First-principles data

Formula & Space group & System & Theory & Result \\
\hline
ZrTeS & P2$_1$/m, monoclinic & orbitals: S Te Zr & r²SCAN+rVV10 & proportion of zirconium d states at the valence-band edge of an isolated monolayer 7 %; S s-orbital character of the CBM in the freestanding monolayer 1 %; S p-orbital character of the CBM in the freestanding monolayer 9 %; Te s-orbital character of the CBM in the freestanding monolayer 1 %; Te p-orbital character of the CBM in the freestanding monolayer 8 %; Zr s-orbital character of the CBM in the freestanding monolayer 1 % \\
TiS2 & R-3m & interstitial O & the study of a defect (r²SCAN+rVV10, against HSE06's band edges) & defect formation energy (DFE) with E$_F$ at the center of the band gap, under defect-favoring growth conditions 1.53 eV; energy to form the interstitial from its elemental reservoir at a mid-gap Fermi level -1.48 eV \\
Sr2Bi2S5 & P-3m1 & - & r²SCAN & D$_{calc}$ 5.07 g/cm³; signed distance to the hull of all other phases (positive above) 53 meV/atom; cohesive energy E$_c$ 3.84 eV per atom \\
CaAu$_{11}$Al intermetallic & C2/m, monoclinic & - & r²SCAN & net magnetic moment μ 0.00 μB per atom \\